formula  system  functional  remark  result
clean TiN (100) facet  RuO4 adsorbed on a full inhibitor layer of butanal (bound by butanal → C4H7O* + ½ H2; 5.6 per nm²), 1.78 nm² cell  transition-state theory on optB88-vdW//r2SCAN+rVV10  not checked against measurements; each molecule is taken to wait as the bound ion; the adsorbed precursor is ionized, so this holds only at about one per cell; with estimated vibrations  Arrhenius activation energy of molecular desorption (250 °C) 1.00 eV; log10 of the rate constant of molecular desorption in s⁻¹ (150 °C) 3.5; log10 of the rate constant of molecular desorption in s⁻¹ (250 °C) 5.8; log10 of the rate constant of molecular desorption in s⁻¹ (350 °C) 7.3
amorphous InGaZnO4 of low density (5.53 g/cm³)  In atom (neighbours O at 2.08, 2.12, 2.15, 2.15, 2.30 and 2.40 Å; nearest metal In at 3.16 Å; 4.42 Å from the defect) at an O vacancy (charge +1; the missing O was bonded to 2 Ga and 3 Zn; nearest metals Ga at 1.6 Å, Zn at 2.3 Å, Zn at 2.4 Å, Ga at 2.4 Å and Zn at 2.4 Å)  HSE06 on r2SCAN geometries  not checked against measurements; a learned potential made the glass; this method's Ga and In couplings were 30 to 70% too small in two measured radicals; the isotropic part lacks core polarization; this form is never the stable one in HSE06  isotropic ¹¹⁵In hyperfine coupling 72.0 MHz; principal ¹¹⁵In hyperfine value (smallest in size) 69.0 MHz; principal ¹¹⁵In hyperfine value (middle in size) 69.4 MHz; principal ¹¹⁵In hyperfine value (largest in size) 77.6 MHz
H2O on Si(111) terminated by one Cl atom per surface Si atom  coverage 0.87 per nm², intact  HSE06-D3//r2SCAN+rVV10  not checked against measurements  adsorption energy (negative if bound) -0.12 eV
(101) face of alpha-cristobalite SiO2 carrying 4.9 hydroxyls per square nanometre as single silanols  O atom (in C6H15HfO3; bonded to C and Hf; one of 3 alike) of the adsorbed product of the step O-H* + Hf(OEt)4 → O-Hf(OEt)3* + EtOH, coverage 0.61 per nm²  HSE06 ΔSCF on r2SCAN+rVV10 geometries  not checked against measurements; the product may have lower forms  core-level O 1s binding-energy shift (relative to O bonded to C and Hf in gaseous Hf(OEt)4) 0.05 eV
substitutional S at the Ni site 3.8 Å below the Si-terminated NiSi2(111) surface  S relaxes off the site  r2SCAN+rVV10 on rescaled rev-vdW-DF2 geometries  the same calculation in rev-vdW-DF2 missed its lab check on pure metals  substitution energy (S taken from gaseous H2S minus H2, Ni returned to ferromagnetic solid Ni) 4.65 eV
am-Ga2O3  O atom (neighbours Ga at 1.85 Å (which has 4 O), Ga at 1.89 Å (4 O), Ga at 2.05 Å (5 O); 3.57 Å from the defect) at an O vacancy (charge 0; the missing O was bonded to 2 Ga; nearest metals Ga at 1.3 Å, Ga at 1.6 Å, Ga at 3.0 Å, Ga at 3.5 Å and Ga at 3.7 Å), 1 eV broadening, energy scale calibrated to ZnO's measured peak  r2SCAN with half a core hole  such values missed their lab check; a learned potential made the glass; includes a lasting rearrangement of the glass  onset of the O K-edge absorption (where the cross-section reaches 0.25 Mb) 532.73 eV; centroid of the O K-edge absorption (over 528 to 548 eV) 539.12 eV; peak energy of the O K-edge absorption (1st of 5 peaks) 534.8 eV; peak energy of the O K-edge absorption (2nd of 5 peaks) 536.5 eV; peak energy of the O K-edge absorption (3rd of 5 peaks) 538.3 eV; peak energy of the O K-edge absorption (4th of 5 peaks) 539.6 eV
(-111) facet of monoclinic HfO2 hydroxylated to 2.3 terminal and 2.3 bridging OH sites per nm²  gain peak (mostly the symmetric C-H stretch of CH3 bonded to N; the higher in wavenumber of 2 such) in the infrared difference spectrum (after less before, reacting groups only, field normal to the surface, 20 cm-1 line width) of the step O-H* + SiMe2(NMe2)2 → O-SiMe2(NMe2)* + HNMe2, 1.3 nm² cell  r2SCAN+rVV10  such values missed their lab check in r2SCAN+rVV10; the product may have lower forms  harmonic wavenumber 2996 cm-1
V_O defect in the interface region of a-SiO2 on a-InGaZnO4  1.5 Å into the amorphous SiO2 from interface 2, at a site bonded to 2 Si  r²SCAN  one site in one model; shallow levels aren't counted; includes a wider rearrangement of the stack  stable charge across the gap of amorphous InGaZnO4 2 e
4H-SiC  W-for-C substitution, 4H polytype, hexagonal (h) C site, neutral, W relaxed off the site, like an interstitial beside a vacancy  HSE  from a small supercell, whose images affect the defect strongly  distance from W to Si (the 4th nearest Si among the neighbors of W and of its starting site) 2.65 Å; stretching force constant between W and Si (the 4th nearest Si among the neighbors of W and of its starting site) 1.4 eV/Å²
reaction CH3CH2OH(g) → 1/2 CO2(g) + 3/2 CH4(g)  -  rev-vdW-DF2  not checked against measurements  electronic reaction energy -0.68 eV; reaction free energy with each gas at 1 bar (200 °C) -1.36 eV; reaction free energy with each gas at 1 bar (300 °C) -1.48 eV; reaction free energy with each gas at 1 bar (400 °C) -1.60 eV
electron-impact ion-pair formation from gas-phase BFBr2 giving BFBr⁺ and Br⁻  -  CCSD(T)//ωB97X-D3(BJ)  not checked against measurements  thermochemical threshold energy at 0 K 8.70 eV
RhI3 adsorbed on Rh(111)  -  RPBE//rev-vdW-DF2  the same calculation in rev-vdW-DF2 missed its lab check  adsorption energy (negative if bound) -4.36 eV; formation energy (against Rh(s), HI(g) and H2(g)) -3.63 eV